{"formula": "NaCl-type cesium hydride", "xc": "DFT (PBE)", "νH": 0.184, "longitudinal wave velocity of the polycrystalline aggregate [km s⁻¹]": 2.401, "transverse sound velocity vt of the polycrystalline aggregate [km s⁻¹]": 1.495, "Debye temperature from elastic wave velocities [K]": 152.4}
{"formula": "Y2TiAlO6", "sg": "P4/mmm", "xc": "DFT (PBEsol)", "net magnetization [Bohr magnetons per atom]": 0.04}